Calculated properties

In the lab, Na2SO4 (Fddd) shows a formation enthalpy of -1384.5 kJ/mol (298 K). We ran r²SCAN on Na2SO4 in Fd-3m and found that its formation energy is -1.87 eV/atom.